Simulation summary

SevenNet-l3i5 (machine-learned potential) run on rhombohedral Ag2CaLi2P2 [R-3m, rhombohedral] finished: formation energy per atom = -0.6 eV atom⁻¹